First-principles data

| Crystal | Space group | System | Functional | Remark | Result |
|---|---|---|---|---|---|
| Ru2GeZn | P4/mmm | - | DFT (r2SCAN) | - | density of states within about 0.2 eV of the Fermi level 0.969 states/eV per atom; mean Fermi velocity 3.797 10⁵ m/s; Drude plasma energy (mean over directions) 6.884 eV; Drude plasma energy (in the basal plane) 7.033 eV; Drude plasma energy (along c) 6.574 eV; resistivity times mean free path, ρλ (mean over directions) 6.264 10⁻¹⁶ Ω m² |
| Ti3TaIn2 | P4/mmm | at 2.5 GPa | LDA (VWN) | - | density of states within about 0.2 eV of the Fermi level 0.730 states/eV per atom |
| Hf2Sn | I4/mcm | - | HSE12s | - | density of states within about 0.2 eV of the Fermi level 0.268 states/eV per atom |
| YCo3B2 | P6/mmm | - | WC | - | density of states within about 0.2 eV of the Fermi level 0.533 states/eV per atom |
| Ti₂MoAu | Ama2 | - | DFT (r2SCAN) | doubtful: the average over energy may be far from the value at the Fermi level itself, and can even change the other way | density of states within about 0.2 eV of the Fermi level 0.704 states/eV per atom |
| Au₃ZnAl₂ | P4/mmm | - | DFT-PBEsol | - | density of states within about 0.2 eV of the Fermi level 0.274 states/eV per atom; shear modulus (Hill average) 24.62 GPa; Young's modulus (Hill average) 69.63 GPa; elastic constant C11 153.6 GPa; elastic constant C12 116.6 GPa; elastic constant C13 124.4 GPa |
| TiGeTe | P4/nmm | at the lattice parameters of HfGeTe | hybrid DFT (HSE06) | - | density of states within about 0.2 eV of the Fermi level 0.206 states/eV per atom |
| WOF3 | Cmcm | +2.4% biaxial strain in the (100) plane, other dimensions held | MGGAC | - | density of states within about 0.2 eV of the Fermi level 0.685 states/eV per atom |
| NbMo₆ | R3̄m | - | DFT (r2SCAN) | - | density of states within about 0.2 eV of the Fermi level 0.488 states/eV per atom |
| CoNi₂Ga | P4/mmm | ε_[001] = -1%, uniaxial | DFT (r2SCAN) | - | density of states within about 0.2 eV of the Fermi level 0.591 states/eV per atom; mean Fermi velocity 2.857 10⁵ m/s; spin polarisation near the Fermi level -63.36 %; largest spin moment on one atom 1.792 μB; energy relative to the unstrained cell 0.461 meV/atom; uniaxial stress, positive in tension -1.310 GPa |
| Zr₃Ni₂Ga | P4/mmm | - | BEEF-vdW | - | density of states within about 0.2 eV of the Fermi level 0.922 states/eV per atom |
| HfInSe₂ | R3̄m | - | OFR2 | - | density of states within about 0.2 eV of the Fermi level 0.451 states/eV per atom; mean Fermi velocity 5.490 10⁵ m/s |
| TaNiSi₄ | R3̄m | - | WC | - | density of states within about 0.2 eV of the Fermi level 0.448 states/eV per atom |
| Rh7Al | Fm-3m | - | hybrid DFT (HSE06) | - | density of states within about 0.2 eV of the Fermi level 0.822 states/eV per atom |
| Sc₃HfN₄ | Cmmm | - | DFT-PBEsol | - | density of states within about 0.2 eV of the Fermi level 0.142 states/eV per atom; shear modulus (Hill average) 179.2 GPa; Young's modulus (Hill average) 426.9 GPa; Poisson's ratio (Hill average) 0.192; longitudinal speed of sound in a polycrystal 8.272 km/s; transverse speed of sound in a polycrystal 5.109 km/s |
| Hf3ZrC2N2 | Cmmm | - | hybrid DFT (HSE06) | - | density of states within about 0.2 eV of the Fermi level 0.206 states/eV per atom |
| NbCuIn₂ | P4/mmm | - | DFT (LDA) | - | density of states within about 0.2 eV of the Fermi level 0.265 states/eV per atom; mean Fermi velocity 5.961 10⁵ m/s |
| HfAg₅ | P4/mmm | +2% equibiaxial strain in (001), other strain components zero | PBEsol+SOC | - | density of states within about 0.2 eV of the Fermi level 0.575 states/eV per atom |
| TaTi₃Mo₄ | Pmmm | - | DFT (r2SCAN) | doubtful | density of states within about 0.2 eV of the Fermi level 1.489 states/eV per atom |
| WMoRu₃Ag₃ | Amm2 | - | r2SCAN+SOC | - | density of states within about 0.2 eV of the Fermi level 0.575 states/eV per atom |
| HfTi₃CN₃ | Pm3̄m | - | DFT (LDA) | - | density of states within about 0.2 eV of the Fermi level 0.332 states/eV per atom |
| WPt2 | Immm | at 8 GPa | HISS | - | density of states within about 0.2 eV of the Fermi level 0.391 states/eV per atom; mean Fermi velocity 7.448 10⁵ m/s |
| fcc platinum | - | (110) biaxial strain, ε = +0.5% | hybrid DFT (HSE06) | - | density of states within about 0.2 eV of the Fermi level 1.408 states/eV per atom; mean Fermi velocity 5.047 10⁵ m/s; energy relative to the unstrained cell 0.018 meV/atom; mean in-plane stress, positive in tension 0.525 GPa |
| BaPt2Zn3 | P6/mmm | - | DFT (r2SCAN) | - | density of states within about 0.2 eV of the Fermi level 0.364 states/eV per atom; Drude plasma energy (mean over directions) 5.449 eV; Drude plasma energy (in the basal plane) 4.260 eV; Drude plasma energy (along c) 7.266 eV; resistivity times mean free path, ρλ (mean over directions) 13.89 10⁻¹⁶ Ω m²; resistivity times mean free path, ρλ (in the basal plane) 21.48 10⁻¹⁶ Ω m² |